Simulation summary

polar orthorhombic (Pca21) Hf0.5Zr0.5O2 with La on 6.25% of the cation sites and compensating vacancies on 1.56% of the O sites ((111) film at +3% biaxial strain, one quasi-random Hf15Zr15La2O63 cell, single domain, axis 1 the long one and 3 along the polarization as counted from fluorite) was studied in GGA-PBEsol (remark: not checked against measurements), where its C44 equals 64 GPa, its C55 equals 19 GPa and its C66 equals 51 GPa. Within DFT-LDA, polar orthorhombic (Pca21) HfO2 with Sr on 3.12% of the cation sites and compensating vacancies on 1.56% of the O sites ((001) film at +1% biaxial strain, one quasi-random Hf31SrO63 cell, single domain, axis 1 the long one and 3 along the polarization as counted from fluorite) (remark: not checked against measurements) is found to have a C44 of 90 GPa, a C55 of 87 GPa and a C66 of 121 GPa. Within r2SCAN meta-GGA, La-substituted polar orthorhombic Hf0.5Zr0.5O2 with La on 6.25% of cation sites, having compensating vacancies on 1.56% and uncompensated vacancies on 3.12% of its O sites (stress-free, one quasi-random Hf15Zr15La2O61 cell, single domain, axis 1 the long one and 3 along the polarization as counted from fluorite) (remark: not checked against measurements) is found to have a C44 of 86 GPa, a C55 of 76 GPa and a C66 of 107 GPa. Within HSE06 hybrid DFT, Pca2₁ HfO2 with 12.5% Al on cation sites, compensated by vacancies on 3.12% of O sites (stress-free, one quasi-random Hf28Al4O62 cell, single domain, axis 1 the long one and 3 along the polarization as counted from fluorite) (remark: not checked against measurements; a more distorted form of the stress-free polar phase is lower) is found to have a C44 of 85 GPa, a C55 of 28 GPa and a C66 of 85 GPa. polar orthorhombic (Pca21) HfO2 with Gd on 12.5% of the cation sites and compensating vacancies on 3.12% of the O sites ((001) film at -2% biaxial strain, one quasi-random Hf28Gd4O62 cell, single domain, axis 1 the long one and 3 along the polarization as counted from fluorite) was studied in DFT-LDA (remark: not checked against measurements), where its C44 equals 77 GPa, its C55 equals 79 GPa and its C66 equals 112 GPa. Within GGA-PBEsol, polar orthorhombic (Pca21) Hf0.5Zr0.5O2 with Mg on 3.12% of the cation sites and compensating vacancies on 1.56% of the O sites ((001) film at 0% biaxial strain, one quasi-random Zr16Hf15MgO63 cell, single domain, axis 1 the long one and 3 along the polarization as counted from fluorite) (remark: not checked against measurements) is found to have a C44 of 80 GPa, a C55 of 80 GPa and a C66 of 116 GPa. Within r2SCAN meta-GGA, Pca2₁ HfO2 with 12.5% Al on cation sites, compensated by vacancies on 3.12% of O sites ((001) film at 0% biaxial strain, one quasi-random Hf28Al4O62 cell, single domain, axis 1 the long one and 3 along the polarization as counted from fluorite) (remark: not checked against measurements; a more distorted form of the stress-free polar phase is lower) is found to have a C44 of 84 GPa, a C55 of 35 GPa and a C66 of 90 GPa. Within r2SCAN+rVV10, Pca2₁ ZrO2 with La on 6.25% and W on 3.12% of the cation sites (stress-free, one quasi-random Zr29La2WO64 cell, single domain, axis 1 the long one and 3 along the polarization as counted from fluorite) (remark: not checked against measurements) is found to have a C44 of 82 GPa, a C55 of 77 GPa and a C66 of 112 GPa. Within DFT-LDA, Pca2₁ Hf0.5Zr0.5O2 with Ge on 6.25% and Ti on 6.25% of the cation sites (stress-free, one quasi-random Hf14Zr14Ge2Ti2O64 cell, single domain, axis 1 the long one and 3 along the polarization as counted from fluorite) (remark: not checked against measurements) is found to have a C44 of 82 GPa, a C55 of 72 GPa and a C66 of 116 GPa. Within GGA-PBEsol, Pca2₁ HfO2 with 6.25% Sc on cation sites, compensated by vacancies on 1.56% of O sites ((111) film at -2% biaxial strain, one quasi-random Hf30Sc2O63 cell, single domain, axis 1 the long one and 3 along the polarization as counted from fluorite) (remark: not checked against measurements) is found to have a C44 of 87 GPa, a C55 of 93 GPa and a C66 of 130 GPa. ferroelectric orthorhombic (Pca2_1) Hf0.5Zr0.5O2 with 3.12% uncompensated oxygen vacancies (per O site) ((001) film at 0% biaxial strain, one quasi-random Hf16Zr16O62 cell, single domain, axis 1 the long one and 3 along the polarization as counted from fluorite) was studied in r2SCAN meta-GGA (remark: not checked against measurements), where its C44 equals 91 GPa, its C55 equals 89 GPa and its C66 equals 129 GPa. Within HSE06 hybrid DFT, Pca2₁ HfO2 with 6.25% Yb on cation sites, compensated by vacancies on 1.56% of O sites (stress-free, one quasi-random Hf30Yb2O63 cell, single domain, axis 1 the long one and 3 along the polarization as counted from fluorite) (remark: not checked against measurements) is found to have a C44 of 92 GPa, a C55 of 81 GPa and a C66 of 121 GPa.